Computed values

crystal & symmetry & case & theory & remark & ²⁷Al Fermi contact coupling A_iso [MHz] & axial part b of the aluminum-27 hyperfine interaction (A∥ = A_iso + 2b) [MHz] \\
\hline
AlN & - & Si atom occupying an Al lattice site next to a Zr atom occupying an Al lattice site, charge 0, spin 1, about C1 symmetry, nucleus: Al with 4 N at 1.89 to 1.94 Å, 2.8 Å from the atom with the most spin & hybrid DFT (HSE06) & the isotropic part lacks core polarization & -2.88 & 1.98 \\
alpha-Al2O3 & R-3c, No. 167 & Mn atom occupying an Al lattice site, charge +1, spin 3/2, about C3 symmetry, nucleus: Al with 6 O at 1.84 to 1.99 Å, 2.82 Å from the atom with the most spin, mean of 3 alike & DD-PBE0 on HSE06 geometries & the isotropic part lacks core polarization & 4.14 & 1.05 \\